Simulation summary

grain boundary diffusion of Ag along the Σ5 (310)[001] symmetric tilt grain boundary in fcc Cu | DFT (r2SCAN) (remark: this method missed its lab check) | solute segregation energy from the preferred site in bulk copper (negative for binding) -0.79 eV